According to RPBE//rev-vdW-DF2, the reaction CNH* → NH* + C* on Ni/Si-terminated NiSi(010) (axes b < a < c) (remark: not checked against measurements) has a reaction energy (each species adsorbed separately) of -0.64 eV.